1. initially bare GaAs(110), after adsorbing 17.7 Cl per nm², reaction 1/2 Cl2(g) → Cl(surface), 1.35 nm² cell: r2SCAN+rVV10 (remark: this method missed its lab check on metals; a rebuilt layer, which a real surface needn't reach) average ΔE of reaction over the coverage range from 13.3 per nm² to the present coverage -1.05 eV